DFT results

cubic Cu [Fm$\bar{3}$m], pair of substitutional titanium atoms on the Cu sublattice, 108-site supercell, 2.71 Å apart, on lattice sites 2.53 Å apart, sharing 4 host neighbours, parallel moments by r²SCAN -> atomic magnetic moment of titanium 0.42 μB